Computed values

| Crystal | Space group | Case | Theory | Remark | Result |
|---|---|---|---|---|---|
| CuRh3 | Pm-3m | - | PET-MAD-S 1.6 (machine-learned potential) | - | speed of sound (shear waves, polycrystal) 2.756 km/s; Θ_D (elastic) 387.6 K |
| ZrMoN2(11-20) | P-6m2, #187 | d_slab = 5.9 Å | DFT-PBEsol | - | DOS within ~0.2 eV of E_F 0.678 states/eV per atom |
| PdS2 | Pbca | (010) surface, 5.6 Å film | DFT-PBEsol | - | E_vac − E_VBM 5.6 eV |
| Li11Mg | P-6m2 | - | DFT-PBE | - | DOS within ~0.4 eV of E_F 0.433 states/eV per atom |
| trirutile MgBi2O6 | - | - | SevenNet-l3i5 (machine-learned potential) | - | volume 13 Å³/atom |
| CdZnSSe | Pmc21 | (010) surface, 7.0 Å film | DFT-r2SCAN | - | mean distance to the closest neighbouring atom 2.403 angstrom; film thickness t from the outermost nuclear positions 5.037 angstrom; closest atom–atom distance 2.337 angstrom |
| Ge3C | P3m1, #156 | - | DFT-PBEsol | - | DOS within ~0.4 eV of E_F 0.168 states/eV per atom |
| Li2ScAg2 | C2/m, #12 | - | DFT-PBE | doubtful: it includes the strain energy of another functional's geometry | formation energy per atom -0.2 eV/atom |
| Pb2SSe | P3m1, #156 | - | MACE-MPA-0 (machine-learned potential) | - | volume 35 Å³/atom |
| WMoS2Se2 | Pm, #6 | ultrathin sheet, layer number N = 1 | DFT (LDA) | doubtful | E_vac − E_CBM 3.8 eV |
| Zr6CN5 | P2/m | - | DFT-r2SCAN | - | DOS within ~0.4 eV of E_F 0.271 states/eV per atom |
| rock-salt zirconium nitride(110) | - | d_slab = 13.0 Å | DFT-PBE | - | γ_surf 2.6 J/m² |